crystal	system	theory	remark	result
thermally activated atomic layer deposition of CoSi on (100)-oriented, Co/Si-terminated CoSi via alternating pulses of Co(acac)2 (first) and SiH4 (second)	doses: 10 Pa for 2 s then 100 Pa for 10 s, with 5 s purges, acac: acetylacetonate	a mean-field microkinetic model on RPBE//rev-vdW-DF2 (worse than guessing on published processes)	this model missed its lab check; growth from the precursor alone may be false; the model has no sink for the precursor's carbon, so any that stays limits growth; no growth of CoSi; that may be false, as this functional puts deposition too far uphill	net Co GPC at 100 °C 0.00 atoms/nm²; net Si GPC at 100 °C 0.00 atoms/nm²; net Co GPC at 200 °C 0.00 atoms/nm²; net Si GPC at 200 °C 0.00 atoms/nm²; net Co GPC at 300 °C 0.00 atoms/nm²; net Si GPC at 300 °C 0.00 atoms/nm²
CoSi2 growth by thermal ALD from cobalt N,N'-dimethylacetamidinate, Co(Me-amd)2, and then Si2H6 on silicon-terminated CoSi2(111)	doses: 10 Pa for 2 s then 100 Pa for 10 s, with 5 s purges, Me-amd: N,N'-dimethylacetamidinate	a mean-field microkinetic model on r2SCAN+rVV10//rev-vdW-DF2 (worse than guessing on published processes)	this model missed its lab check; growth from the precursor alone may be false; the precursor already loosens a ligand as it lands; the model has no sink for the precursor's carbon, so any that stays limits growth; the precursor may be bound too weakly, as this method favours another spin; unlimited, CVD-like growth from an endless supply of gas, with solid C favoured	net Co GPC at 400 °C 4000 atoms/nm²; net Si GPC at 400 °C 8100 atoms/nm²
thermal ALD of Co on Co(0001) from Co(CO)3(NO), then HCOOH	doses: 10 Pa for 2 s then 100 Pa for 10 s, with 5 s purges	a mean-field microkinetic model on r2SCAN+rVV10//rev-vdW-DF2 (worse than guessing on published processes)	this model missed its lab check; the model has no sink for the precursor's carbon, so any that stays limits growth; no growth of Co, with solid CoN (which is unstable to its elements at 300 °C, and so stands for an impure film) favoured; that may be false, as this functional puts deposition too far uphill; not yet steady	net Co GPC at 100 °C 0.025 atoms/nm²